{"formula": "F migration toward the interior of NiSi at its Ni/Si-terminated (010) facet", "case": "cell axes with b < a < c, weakest-bound atom of 5.2 F/nm² adsorbed (3 per cell), the other adatoms kept on the surface, from the most stable site within the top 2.15 Å to the most stable site 2.15–4.3 Å below the surface", "xc": "rev-vdW-DF2 + harmonic transition-state theory", "remark": "not checked against measurements; a host atom moved far off its site; metastable, as a structure with a displaced host atom lies lower; a whole plane shifted sideways, so it may depend on the slab's size", "log₁₀ k (T = 200 °C, k in s⁻¹)": -1.0, "log₁₀ k (T = 300 °C, k in s⁻¹)": 1.4, "log₁₀ k (T = 400 °C, k in s⁻¹)": 3.0}
{"formula": "amorphous oxide of In and Zn in the atomic ratio 5:1", "case": "In atom (bonded to 5 O; 3.28 Å from the defect) at interstitial H (charge -1; as H on metal; nearest metals In at 1.8 Å, In at 2.2 Å, In at 2.8 Å, In at 3.0 Å and In at 3.3 Å)", "xc": "HSE06 on r2SCAN geometries", "remark": "such values missed their lab check, which had only other elements; a learned potential made the glass; the structure isn't a minimum in HSE06; usually not the lowest form at this charge", "¹¹⁵In nuclear quadrupole coupling constant (C_Q) [MHz]": 223}